Simulation summary

HfTi3O8 in Immm (+3.6% biaxial strain in the (001) plane) was studied in GFN1-xTB (tight binding), where its electron band mass equals 1.51 m_0.